Computed values

## ScNbC2 (space group R-3m), -3% biaxial strain in the (11-20) plane, other dimensions held
PBEsol results
mean nearest-neighbour distance: 2.173 angstrom
smallest first-neighbour distance of scandium: 2.220 angstrom
d_max from Sc to its first coordination shell: 2.256 angstrom

## Ge1 O4 Sn1 (space group Pmn2_1), under +1.12% shear between [001] and [100]
PBE results
mean nearest-neighbour distance: 1.961 angstrom
smallest first-neighbour distance of tin: 2.041 angstrom
d_max from Sn to its first coordination shell: 2.108 angstrom